Simulation summary

| Compound | Symmetry | System | Method | Remark | Result |
|---|---|---|---|---|---|
| α-quartz silica | - | Pt_Si center, spin-polarized, total moment 1 μB at charge state +1 and 2 μB at charge state 0 | HISS | the spin is unsure; this method missed its lab check | transition level above valence band (+1/0) 1.80 eV; transition level below conduction band (+1/0) 7.18 eV |
| A-type lanthana | - | N_O center, Wyckoff 1a site, coordinated by 6 La and 6 O, mean neighbour distance 2.94 Å | HSE06 | r2SCAN misplaces the host's 4f levels; the host's gap may be too narrow; not checked against measurements | transition level above valence band (+3/+2) 1.58 eV; transition level below conduction band (+3/+2) 3.70 eV; transition level above valence band (0/-1) 2.30 eV; transition level below conduction band (0/-1) 2.97 eV |
| Sn on P's site in free-standing monolayer phosphorene | - | - | HSE06 | depends on the cell's size; such values missed their lab check | transition level above valence band (0/-1) 0.74 eV; transition level below conduction band (0/-1) 0.86 eV; transition level relative to the vacuum level (0/-1) -4.72 eV |
| rutile magnesium fluoride | - | As_Mg center | DD-RSH-CAM | the host's gap may be too wide | transition level above valence band (+1/0) 9.05 eV; transition level below conduction band (+1/0) 5.16 eV; transition level above valence band (0/-1) 10.54 eV; transition level below conduction band (0/-1) 3.66 eV; transition level above valence band (-1/-2) 11.41 eV; transition level below conduction band (-1/-2) 2.79 eV |
| Mo interstitial impurity inside a free-standing trigonal-prismatic (2H) MoSe₂ monolayer | - | - | dielectric-dependent range-separated hybrid r2SCAN | such values missed their lab check | transition level above valence band (+2/+1) 0.30 eV; transition level below conduction band (+2/+1) 2.14 eV; transition level relative to the vacuum level (+2/+1) -5.69 eV |
| OH_Se in free-standing monolayer 1T-PtSe₂ | - | - | r2SCAN+rVV10 + SOC | such values missed their lab check | transition level above valence band (+1/0) 0.56 eV; transition level below conduction band (+1/0) 0.83 eV; transition level relative to the vacuum level (+1/0) -5.19 eV; transition level above valence band (0/-1) 1.23 eV; transition level below conduction band (0/-1) 0.17 eV; transition level relative to the vacuum level (0/-1) -4.52 eV |
| molybdenite (molybdenum disulphide) | P6₃/mmc, #194 | La_Mo center | DD-RSH-CAM | the carriers may be the host's own; not converged with the cell's size; less sure for a partly filled d or f shell; this method missed its lab check | transition level above valence band (0/-1) 0.33 eV; transition level below conduction band (0/-1) 1.14 eV; transition level above valence band (-1/-2) 0.69 eV; transition level below conduction band (-1/-2) 0.78 eV |
| α-gallium(III) oxide | R3̄c, #167 | Si_O center | HSE06 | the host's gap may be too narrow | transition level above valence band (+4/+2) 3.73 eV; transition level below conduction band (+4/+2) 0.91 eV |
| YAl3N4 | Cm | Cu on Y's site, an ordered alloy | G0W0 from r2SCAN + r2SCAN relaxation energies | not converged with the cell's size; less sure for a partly filled d or f shell; an unsure finite-size correction; the host's gap may be too narrow; not checked against measurements | transition level above valence band (+4/+2) 0.39 eV |
| rutile tin dioxide | P4₂/mnm, #136 | Ag_Sn center, ground-state structure at each charge state q | HSE06 | not checked against measurements | transition level above valence band (0/-1) 1.45 eV; pressure coefficient of the transition level's height above the valence band (0/-1) 30 meV/GPa; pressure coefficient of the transition level's depth below the conduction band (0/-1) 25 meV/GPa |
| HZO (HfZrO₄) | P1̄, #2 | Liᵢ center, ordered alloy | HSE06 | a lower state may be missing; the carriers may be the host's own; the host's gap may be too narrow; this method missed its lab check | transition level above valence band (+1/0) 5.17 eV; transition level below conduction band (+1/0) 0.28 eV |
| wurtzite cadmium sulphide | P6₃mc, #186 | Sb_Cd center | G0W0 from r2SCAN + r2SCAN+rVV10 relaxation energies | a charge may not be stable; an unsure finite-size correction; not converged with the cell's size; not checked against measurements | transition level above valence band (+3/+2) 0.30 eV |